First-principles data

## polar orthorhombic ZrO₂ (space group 29) with cation-site Be at 3.12% and compensating O vacancies on 1.56% of the O sublattice, zero stress, single Zr₃₁BeO₆₃ SQS, homogeneous polarization switching via Pbcm, O ions crossing the cation planes
r²SCAN+rVV10 results
volume per cation site (at the transition state): 32.91 Å³
calculated band gap (at the transition state): 3.48 eV